Computed values

formula, symmetry, method, result
FeOF, P31m, r2SCAN+U, average volume per atom 11 Å³ per atom
La2NiBi, Pnma, r2SCAN+rVV10, density 7.88 g/cm^3; cohesive energy per atom 4.76 eV/atom; density of states at the Fermi energy 0.53 per eV per atom